According to DFT (PBEsol), tetragonal PtNb (space group P4/nmm, no. 129) has a density of states within about 0.2 eV of the Fermi level of 0.647 states/eV per atom, a mean Fermi velocity of 4.762 10⁵ m/s, a shear modulus (Hill average) of 67.13 GPa, a Young's modulus (Hill average) of 183.9 GPa, an elastic constant C11 of 360.4 GPa and an elastic constant C12 of 142.4 GPa.
According to DFT (PBEsol), Sn2Si3 (space group Imm2) (remark: without LO-TO splitting) has a highest zone-center phonon frequency of 434 cm⁻¹.
At the vdW-DF2 level, KNaIn2Si2 (space group P4mm) shows a density of states within about 0.2 eV of the Fermi level of 0.281 states/eV per atom.
According to LAK, trigonal RuPbTeO6 (space group P312, no. 149) has a volume of 15 Å³ per atom.
At the LAK level, monoclinic PbPd5 (space group C2/m, no. 12) (remark: doubtful: it includes the strain energy of another functional's geometry) shows a formation energy of -0.1 eV per atom.
According to hybrid DFT (HSE06), hexagonal Ca2Zn2GeSn (space group P-6m2, no. 187) has an elastic constant C33 of 55.39 GPa, an elastic constant C44 of 33.54 GPa, a Poisson's ratio (Hill average) of 0.192, a longitudinal speed of sound in a polycrystal of 4.563 km/s, a transverse speed of sound in a polycrystal of 2.819 km/s and an elastic Debye temperature of 321.8 K.
According to BEEF-vdW, monoclinic TiSe2Br2 (space group C2/m, no. 12) has a volume of 28 Å³ per atom.
According to PET-MAD-S 1.6 (machine-learned potential), trigonal ZnCa2Te3 (space group P-3m1, no. 164) has an elastic constant C11 of 56.44 GPa, an elastic constant C12 of 43.97 GPa, an elastic constant C13 of 29.67 GPa, an elastic constant C33 of 76.66 GPa and an elastic constant C44 of 18.72 GPa.
According to DFT (PBEsol), tetragonal GaIn4P5 (space group I-4, no. 82) has a lowest optical phonon at the zone centre (negative if imaginary) of 76.01 cm⁻¹.
At the PET-OMat-S (machine-learned potential) level, orthorhombic BiIn6Ba2Sb (space group Amm2, no. 38) shows a volume of 34 Å³ per atom.
At the hybrid DFT (HSE06) level, tetragonal Fe2C (space group I4/mcm, no. 140) (with the lattice vectors of Fe2B) shows a calculated band gap of 0.0 eV.
According to DFT (r2SCAN), trigonal IrAgK2Cl6 (space group P-3m1, no. 164) (under uniaxial strain of +1% in the [1-100] direction, other dimensions fixed) has an energy relative to the unstrained cell of 0.241 meV/atom and a uniaxial stress, positive in tension of 0.268 GPa.
According to r2SCAN+SOC, orthorhombic AuCaSr2 (space group Amm2, no. 38) has a density of states within about 0.2 eV of the Fermi level of 0.675 states/eV per atom and a mean Fermi velocity of 3.655 10⁵ m/s.
According to PET-OMat-S (machine-learned potential), hexagonal Ga3PdSr2 (space group P-6m2, no. 187) has a formation energy of -0.6 eV per atom.
At the MN15 level, Sr4SSe3 (space group R-3m) shows a calculated smallest direct gap of 4.940 eV.
According to MACE-MPA-0 (machine-learned potential), tetragonal AlCd2NaS4 (space group I-42m, no. 121) has a bulk modulus of 41 GPa.